When EuCd3Zn8 in I41/amd, No. 141 is calculated with PBE+U, the length of lattice vector a is 11.20 angstrom and the c-axis lattice parameter is 7.147 angstrom. When PbSi2Ge3 in Cm, No. 8 is calculated with GGA-PBEsol, the length of lattice vector a is 17.96 angstrom, the b-axis lattice constant is 4.054 angstrom, the c-axis lattice parameter is 8.225 angstrom, the mass density is 5.492 g/cm^3, the mean nearest-neighbour distance is 2.444 angstrom and the lattice parameter β (conventional cell) is 103.6 degrees. When ScYLu2O6 in R32 is calculated with GGA-PBEsol (remark: doubtful), the length of lattice vector a is 5.681 angstrom, the c-axis lattice parameter is 14.18 angstrom, the shortest Lu–neighbor distance in the first coordination shell is 2.144 angstrom and the longest Lu–neighbour distance in the first coordination sphere is 2.192 angstrom. When ordered GaSe0.5S0.5 in P3m1, No. 156 is calculated with PBE+D3(BJ), the length of lattice vector a is 3.682 angstrom, the c-axis lattice parameter is 31.20 angstrom, the mass density is 4.542 g/cm^3 and the mean nearest-neighbour distance is 2.407 angstrom. We ran GGA-PBEsol on Co6Cu in R-3m, No. 166 ((0001) in-plane biaxial strain of -1%) and found that its length of lattice vector a is 2.431 angstrom, its c-axis lattice parameter is 42.60 angstrom, its mass density is 9.533 g/cm^3, its mean nearest-neighbour distance is 2.422 angstrom, its shortest Co–neighbor distance in the first coordination shell is 2.416 angstrom and its longest Co–neighbour distance in the first coordination sphere is 2.530 angstrom. We ran GGA-PBEsol on Tl2BiSbS4 in C2/m, No. 12 and found that its length of lattice vector a is 14.63 angstrom, its b-axis lattice constant is 4.035 angstrom, its c-axis lattice parameter is 6.991 angstrom, its mass density is 7.072 g/cm^3, its mean nearest-neighbour distance is 2.857 angstrom and its lattice parameter β (conventional cell) is 99.16 degrees. When ordered Ba0.5Sr0.5ZrO3 in Pmm2, No. 25 ([001] axis strained uniaxially by -1.5%) is calculated with GGA-PBEsol, the length of lattice vector a is 4.165 angstrom, the b-axis lattice constant is 8.325 angstrom, the c-axis lattice parameter is 4.110 angstrom, the mass density is 5.865 g/cm^3, the mean nearest-neighbour distance is 2.213 angstrom and the shortest O–neighbor distance in the first coordination shell is 2.033 angstrom. We ran r²SCAN on Sr2HfNbO6 in P4/mmm (at 9 GPa) and found that its length of lattice vector a is 4.015 angstrom, its c-axis lattice parameter is 8.044 angstrom, its mass density is 6.947 g/cm^3 and its mean nearest-neighbour distance is 2.166 angstrom. When Au3Ag3Sn2 in Pmm2, No. 25 ([010] axis strained uniaxially by +0.8%) is calculated with GGA-PBEsol, the length of lattice vector a is 3.020 angstrom, the b-axis lattice constant is 9.473 angstrom, the c-axis lattice parameter is 5.291 angstrom, the mass density is 12.63 g/cm^3, the mean nearest-neighbour distance is 2.893 angstrom and the shortest Ag–neighbor distance in the first coordination shell is 2.841 angstrom. When MgCuGe2O6 in R3, No. 146 (at 6 GPa) is calculated with GGA-PBEsol, the length of lattice vector a is 4.917 angstrom, the c-axis lattice parameter is 13.61 angstrom, the mass density is 5.755 g/cm^3, the mean nearest-neighbour distance is 1.886 angstrom and the ⟨d⟩ from the Cu site to its 3 NNs is 1.992 angstrom. We ran GGA-PBEsol on AuCuSn2 in P-6m2, No. 187 ([1-100] axis strained uniaxially by -1%) and found that its length of lattice vector a is 4.204 angstrom, its c-axis lattice parameter is 10.53 angstrom, its mass density is 10.19 g/cm^3, its mean nearest-neighbour distance is 2.635 angstrom, its shortest Au–neighbor distance in the first coordination shell is 2.620 angstrom and its longest Au–neighbour distance in the first coordination sphere is 2.848 angstrom. When TiNbCo4 in R-3m is calculated with r²SCAN, the length of lattice vector a is 4.686 angstrom, the c-axis lattice parameter is 22.95 angstrom, the mass density is 8.593 g/cm^3, the mean nearest-neighbour distance is 2.443 angstrom, the shortest Nb–neighbor distance in the first coordination shell is 2.695 angstrom and the longest Nb–neighbour distance in the first coordination sphere is 2.945 angstrom.